HgMn3S2Te2 (R3m) was studied in HSE06 hybrid DFT (remark: not the ground state), where its largest local spin magnetic moment μ_spin equals 4.625 μ_B.